Calculated properties

compound  symmetry  case  functional  remark  result
wurtzite aluminium nitride  -  Pt_{Al} defect, charge 0, spin 3/2, about C3v symmetry, nucleus: Al with 4 N at 1.87 to 1.89 Å, 3.1 Å from the atom with the most spin, mean of 3 alike  r2SCAN on HSE06 geometries  the isotropic part lacks core polarization  isotropic ²⁷Al hyperfine coupling a 0.91 MHz; axial ²⁷Al hyperfine coupling b (A∥ = a + 2b) 0.49 MHz
gas-phase dissociation LaCp2Br → LaCpBr + Cp  -  -  r2SCAN-D4//ωB97X-D3(BJ)  not checked against measurements  bond dissociation energy at 0 K 4.14 eV
alpha-quartz SiO2  P3221  Mg on Si's site next to Sn on Si's site, in its lowest form at each charge  HSE06 hybrid DFT  the supercell may bias an open shell's anisotropy; not checked against measurements  transition level above the valence band top at a hydrostatic volume change of -1.5% (-1/-2) 3.257 eV; transition level above the valence band top at a hydrostatic volume change of +1.5% (-1/-2) 3.194 eV; transition level above the valence band top at -2% biaxial strain in the (001) plane (-1/-2) 3.256 eV; transition level above the valence band top at +2% biaxial strain in the (001) plane (-1/-2) 3.161 eV; transition level above the valence band top at -1% strain under uniaxial stress along [100] in the most favourable orientation (-1/-2) 3.241 eV; transition level above the valence band top at +1% strain under uniaxial stress along [100] in the most favourable orientation (-1/-2) 3.201 eV
free-standing (101) slab of tetragonal (P42/nmc) Hf0.5Zr0.5O2 with 6 cation layers  -  indices on the 3.6×3.6×5.2 Å cell, Hf/Zr in alternate planes, no passivation, 2 In_Hf and 1 V_O per 45 Å² supercell, dopants in the top cation layer  one-shot HSE06 on r2SCAN+rVV10 orbitals and geometries  not checked against measurements; includes the doped film's leaving its phase  solution energy (taking up bixbyite In2O3 and giving off monoclinic HfO2) -0.471 eV per In
wurtzite gallium mononitride  P6_3mc, no. 186  S_{N}–Mn_{Ga} pair, μ_tot(q = +1) = 4 μB, μ_tot(q = 0) = 5 μB, q = +1 in a metastable atomic configuration  r2SCAN meta-GGA  -  mass-weighted displacement ΔQ between the charge states (+1/0) 1.51 amu^½ Å; largest displacement of an atom between the charge states (+1/0) 0.16 Å
theta-aluminum(III) oxide  -  H_{i}–Mg_{Al} pair, charge +1, spin 1/2, on the Al site with 6 O at a mean 1.93 Å, about C1 symmetry, nucleus: Al with 4 O at 1.73 to 1.83 Å, 1.83 Å from the atom with the most spin  DD-PBE0 on HSE06 geometries  HSE06, which gave the structure, may spread the hole too far  quadrupole coupling eQVzz/h of ²⁷Al 10.5 MHz; net spin on the atom (in its Voronoi cell) -0.003 electrons
4H-SiC(0001), with one OH on each top Si atom  -  ordered monolayer of the aminosilane C16H21NSi (O-H* + R-SiMe2(NMe2) → O-SiMe2R* + HNMe2, R = biphenyl-4-yl), 2.44 molecules per nm², 1 per cell  rev-vdW-DF2  not checked against measurements; on the hexagonally stacked one of this polytype's two terraces  reaction energy per molecule (from the uncoated surface and the gas, negative if favourable) -0.37 eV; reaction energy per area (from the uncoated surface and the gas, negative if favourable) -0.9 eV/nm²
step Rh(CH2CHCH2)(CO)2* + O* → Rh(CH2CHCH)(CO)2* + OH* on Rh(211) with a preadsorbed O coverage of 7.5 nm⁻²  -  supercell area of 1.07 nm²  optB88-vdW//rev-vdW-DF2  the same calculation in rev-vdW-DF2 missed its lab check on clean surfaces' barriers; the layer rearranges into a higher form than its reference, and a lower one may exist  activation barrier from the separately adsorbed reactants 1.11 eV
monoclinic hafnium(IV) oxide  -  Ta_{Hf}–Si_{Hf} pair, charge state -1  r2SCAN meta-GGA  such values missed their lab check  initial-state O 1s binding-energy shift from the perfect crystal (one atom 1.4 Å from the defect's centre, the lower in value of 2 sorts there) -0.40 eV; initial-state O 1s binding-energy shift from the perfect crystal (one atom 1.4 Å from the defect's centre, the higher in value of 2 sorts there) -0.33 eV; initial-state O 1s binding-energy shift from the perfect crystal (one atom 2.6 Å from the defect's centre) -0.03 eV; initial-state O 1s binding-energy shift from the perfect crystal (mean over 2 atoms 3.0 Å from the defect's centre) -0.04 eV; initial-state O 1s binding-energy shift from the perfect crystal (one atom 3.1 Å from the defect's centre, the lower in value of 2 sorts there) -0.14 eV; initial-state O 1s binding-energy shift from the perfect crystal (one atom 3.1 Å from the defect's centre, the higher in value of 2 sorts there) 0.08 eV
hydroxylated (0001) surface of hexagonal La2O3 with 10.0 OH groups per square nanometer  -  band of the Mo-O stretch of O bonded to La and Mo (one mode per cell) at the reacting site after the step O-H* + MoO2Cl2 → O-MoO2Cl* + HCl, 1.2 nm² surface cell  rev-vdW-DF2  one of several forms of this termination; the product may have lower forms  mean length of the stretching bonds 1.760 Å
B1 magnesium monoxide  -  V_{O}–Ti_{Mg} pair, lowest-energy structure taken separately for each charge  r2SCAN meta-GGA  not checked against measurements  relaxation volume (charge -1, Fermi level at the valence band top) 8.2 Å³; relaxation volume (charge -1, Fermi level at the conduction band bottom) -1.6 Å³
a-InGaZnO (In:Ga:Zn = 2:1:2)  -  O atom (bonded to 1 In, 1 Ga and 1 Zn at 1.93 to 2.10 Å), defect-free, melt-quenched sample 7  LAK on r2SCAN geometries  such values missed their lab check; a learned potential made the glass  quadrupole coupling C_Q of ¹⁷O 2.91 MHz